First-principles data

| Compound | Space group | Functional | E$_{mix}$ (ref. VO and VN, both Fm$\bar{3}$m) [meV per atom] |
|---|---|---|---|
| V$_{2}$ON | P4/mmm | PET-MAD-S 1.6 (machine-learned potential) | 1.471 |